Simulation summary

At the LAK ΔSCF on r2SCAN geometries level, a Zn atom (neighbours O at 1.85, 1.85 and 2.13 Å; nearest metal In at 3.23 Å; 1.99 Å from the defect) at an O vacancy (charge +2; the missing O was bonded to 2 In and 1 Zn; nearest metals Zn at 2.0 Å, In at 2.0 Å, In at 2.6 Å, Ga at 3.1 Å and Ga at 3.2 Å) in a-InGaZnO4 (cooling rate 270 K/ps) (remark: not checked against measurements; a learned potential made the glass; without the cell's charged background, about 0.2 eV higher per unit of positive charge) shows a XPS chemical shift ΔE_b of the Zn 2p level relative to its mean in the defect-free film of 0.63 eV. At the harmonic transition-state theory on RPBE//rev-vdW-DF2 level, the reaction C2H4* + O* → CH2CH* + OH* on Ir(211) shows a log10 of the forward rate coefficient in s⁻¹ per surface site at 200 °C, for unit coverages of the reactants of -4.1, a log10 of the forward rate coefficient in s⁻¹ per surface site at 300 °C, for unit coverages of the reactants of -1.1, a log10 of the forward rate coefficient in s⁻¹ per surface site at 400 °C, for unit coverages of the reactants of 1.0 and a lg(k_rev/s⁻¹) at 300 °C, site-normalised, unit coverages of -1.6. According to RPBE//rev-vdW-DF2, CH3NCH2* on tetragonal MoSi2(110) (Mo/Si termination) (remark: the same calculation in rev-vdW-DF2 missed its lab check on binding energies) has a harmonic ΔG_ads at 200 °C, 10 Pa of 0.37 eV, a harmonic ΔG_ads at 300 °C, 10 Pa of 0.65 eV and a harmonic ΔG_ads at 400 °C, 10 Pa of 0.93 eV. At the r2SCAN+rVV10//rev-vdW-DF2 level, the reaction Si2* → 2 Si* on Al/Rh-terminated RhAl(110) (remark: not checked against measurements; an adsorbate's atoms are at most weakly bonded to each other) shows a ΔE of reaction with adsorbates at infinite separation of -0.10 eV. According to ωB97X-D3(BJ), gaseous Co(OH)⁺ (quartet, cation of: hydroxocobalt) has an interatomic distance d(Co-O) of 1.712 Å. According to r2SCAN meta-GGA, the (11-20) face of rhombohedral LiTaO3 (lithium metatantalate) (space group R3c) (LiNbO3-type structure, 15.4 Å slab, relaxed in the 1×1 cell, a cut that shares one atomic plane's atoms between the two sides, with Li and Ta outermost on both sides, for the O atom 1.83 Å below the outermost atom) (remark: may depend on the slab's thickness; the slab may have begun to change phase, so it may depend on the thickness) has an outward relaxation relative to the bulk-terminated position of 0.06 Å, an in-plane displacement from the bulk position of 0.16 Å, a Bader effective charge Q of -1.28 e and a d_min(O-Ta) of 1.949 Å. At the LAK on r2SCAN geometries level, an In atom (bonded to 6 O; 3.16 Å from the defect) at interstitial H (charge -1; as H on metal; nearest metals In at 1.8 Å, In at 2.0 Å, In at 2.8 Å, In at 3.2 Å and In at 3.3 Å) in In2O3 (amorphous) (remark: such values missed their lab check, which had only other elements; a learned potential made the glass; usually not the lowest form at this charge) shows a ¹¹⁵In NQCC (C_Q) of -276 MHz. At the transition-state theory with Eckart tunneling on ωB97M-V//ωB97X-D3(BJ) level, the gas-phase reaction Ru(EtCp)2 + SiH(NH2)3 → RuH(EtCp) + Si(NH2)3(cyclo[C(CH2CH3)CHCHCHCH]) (second reactant: a molecular model of a hydride on nitride; surface modeled: silicon nitride) (remark: not checked against measurements; in ωB97M-V at 300 °C it's limited by the products' separation, so only an upper bound; another of the model's groups binds in the highest saddle, which may lie too low) shows a log₁₀ of the rate coefficient in cm³ molecule⁻¹ s⁻¹ at 100 °C in the high-pressure limit of -56.7, a log₁₀ of the rate coefficient in cm³ molecule⁻¹ s⁻¹ at 200 °C in the high-pressure limit of -46.2, a log₁₀ of the rate coefficient in cm³ molecule⁻¹ s⁻¹ at 300 °C in the high-pressure limit of -39.3 and a log₁₀ of the rate coefficient in cm³ molecule⁻¹ s⁻¹ at 400 °C in the high-pressure limit of -34.6. At the scalar-relativistic Hartree-Fock level, a two-atom system of uncharged Al and Ga in free space (lowest electronic state found, relative to the separated-atom limit) (remark: not checked against measurements) shows a pair potential V(r) at r = 1.1 Å of 43.23 eV, a pair potential V(r) at r = 1.2 Å of 29.87 eV, a pair potential V(r) at r = 1.3 Å of 20.95 eV, a pair potential V(r) at r = 1.4 Å of 14.72 eV, a pair potential V(r) at r = 1.5 Å of 10.22 eV and a pair potential V(r) at r = 1.6 Å of 6.919 eV. According to RPBE on rescaled r2SCAN geometries, a free-standing 0.46 nm diameter [110] nanowire of PtAl (space group P213) (8 atoms per repeat, as Al4Pt4) (remark: not checked against measurements; partly reconstructed from the ideal cut) has a per-atom excess energy E_exc vs. bulk (0 K) of 1.284 eV atom⁻¹ and an excess energy per unit nominal surface area at 0 K of 1.60 J/m². According to HSE06 on r2SCAN geometries, an O atom (bonded to 3 In and 1 Zn; 2.73 Å from the defect) at an O vacancy holding one H (charge +1; as H on metal; the missing O was bonded to 3 In and 1 Zn; nearest metals Zn at 1.8 Å, In at 2.1 Å, In at 2.3 Å, In at 2.6 Å and In at 3.4 Å) in a-InZnO (In:Zn = 2:1) (remark: such values missed their lab check; a learned potential made the glass) has a nuclear quadrupole coupling constant C_Q of ¹⁷O of -1.58 MHz. At the ωB97M-V//ωB97X-D3(BJ) level, the gas-phase oxidative addition RhCl(CO) + NH3 → RhH(NH2)Cl(CO) (remark: this method missed its lab check on activation energies) shows a 298 K activation enthalpy for the triplet channel measured from the separated-reactant asymptote of 122.3 kJ mol⁻¹.